[Zn(CH3S)(H2O)4]⁺ cation in water, distorted trigonal bipyramidal, singlet, ligand bound by 1 thiol S; ligand, in any protonation state: methanethiolate / ωB97M-V/SMD//B3LYP-D4 with no outer waters / q_IAO(Zn): 1.47 e / intrinsic atomic orbital charge on the methanethiolate ligand: -0.72 e / IAO charge per coordinated H2O (avg.): 0.06 e / highest IAO charge on any H atom: 0.438 e
aqueous [Zn(H2NSO3)(H2O)5]⁺, octahedral, singlet, ligand bound by 1 amide N; ligand, in any protonation state: sulfamate / ωB97M-V/SMD//B3LYP-D4 with no outer waters / q_IAO(Zn): 1.56 e / IAO fragment charge of the H2NSO3 ligand: -0.79 e / IAO charge per coordinated H2O (avg.): 0.05 e / highest IAO charge on any H atom: 0.435 e
[Zn(C2H4NO2)(H2O)4]⁺ cation in water, octahedral, singlet, ligand bound by 1 O on N and 1 carbonyl O, protonated at amide N; ligand, in any protonation state: acetohydroxamate / ωB97M-V/SMD//B3LYP-D4 with no outer waters / q_IAO(Zn): 1.56 e / intrinsic atomic orbital charge on the acetohydroxamate ligand: -0.80 e / IAO charge per coordinated H2O (avg.): 0.06 e / highest IAO charge on any H atom: 0.434 e
[Zn(C6H5O3)(H2O)4]⁺ cation in water, octahedral, singlet, ligand bound by 1 carbonyl O and 1 phenolic O; ligand, in any protonation state: maltolate / ωB97M-V/SMD//B3LYP-D4 with no outer waters / q_IAO(Zn): 1.56 e / intrinsic atomic orbital charge on the maltolate ligand: -0.80 e / IAO charge per coordinated H2O (avg.): 0.06 e / highest IAO charge on any H atom: 0.434 e
[Zn(C2H2N3)(H2O)5]⁺ cation in water, octahedral, singlet, ligand bound by 1 ring N; ligand, in any protonation state: 1,2,4-triazole / ωB97M-V/SMD//B3LYP-D4 with no outer waters / q_IAO(Zn): 1.56 e / intrinsic atomic orbital charge on the 1,2,4-triazole ligand: -0.79 e / IAO charge per coordinated H2O (avg.): 0.05 e / highest IAO charge on any H atom: 0.433 e
aqueous [Zn(C6H5O7)(H2O)3]⁻ ion, octahedral, singlet, ligand bound by 1 alcohol OH and 2 carboxyl O, protonated at coordinated alcohol O; ligand, in any protonation state: citrate / ωB97M-V/SMD//B3LYP-D4 with no outer waters / q_IAO(Zn): 1.56 e / intrinsic atomic orbital charge on the citrate ligand: -2.76 e / IAO charge per coordinated H2O (avg.): 0.06 e / highest IAO charge on any H atom: 0.434 e